DFT results

TiCu2Ag6 in Immm by r²SCAN => E_form 0.1 eV/atom
hexagonal Zr3IrRh2Zn3 in P-62m by PET-OMAD-S (machine-learned potential) => E_form -0.6 eV/atom
rhombohedral Rb4CdP2 in R-3m by r²SCAN => E_form -0.4 eV/atom
orthorhombic Y4PtCu3 in Pmm2 by HSE => E_form -0.6 eV/atom
orthorhombic CaCuP2 in Cmcm by MACE-MPA-0 (machine-learned potential) => E_form -0.6 eV/atom
cubic Y6Al2C in Fm-3m by GGA-PBEsol => E_form -0.3 eV/atom
tetragonal Nb2IrSi2 in P4/mbm by r²SCAN => E_form -0.7 eV/atom
rhombohedral Hf2Te3 in R-3 by HSE (remark: doubtful: it includes the strain energy of another functional's geometry) => E_form -0.9 eV/atom
tetragonal LaN2 in I4/mmm by vdW-DF-cx => E_form -1.2 eV/atom
Cu4Cd2SiGeSe4Te4 in P1 by GGA-PBEsol => E_form -0.2 eV/atom
monoclinic Sc8RuCu2 in C2/m by GGA-PBEsol => E_form -0.2 eV/atom
monoclinic HfNi2Te3 in C2/m by r²SCAN => E_form -0.5 eV/atom